Within r2SCAN+rVV10, La–Sc co-doped polar o-phase ZrO2 (Pca2_1) with La on 6.25% and Sc on 6.25% of cation sites, compensated by vacancies on 3.12% of O sites (σ = 0, single SQS configuration, Zr28La2Sc2O62) (remark: a more distorted form of the stress-free polar phase is lower) is found to have an average effective coordination number of La of 6.8, a mean bond distance of La to its bonded neighbours of 2.407 Å, an average effective coordination number of Zr of 6.5, a mean bond distance of Zr to its bonded neighbours of 2.141 Å, an average effective coordination number of Sc of 6.1 and a mean bond distance of Sc to its bonded neighbours of 2.129 Å.
polar o-HfO2 with 6.25% of the cations replaced by La and 1.56% of the O sites left vacant as compensation (on a (001) polar-phase template at -1% epitaxial strain, in its own energetically favored orientation, one Hf30La2O63 quasirandom configuration) was studied in r2SCAN+rVV10, where its average effective coordination number of La equals 6.5, its mean bond distance of La to its bonded neighbours equals 2.381 Å, its average effective coordination number of Hf equals 6.7, its mean bond distance of Hf to its bonded neighbours equals 2.122 Å, its average effective coordination number of O equals 3.3 and its mean bond distance of O to its bonded neighbours equals 2.126 Å.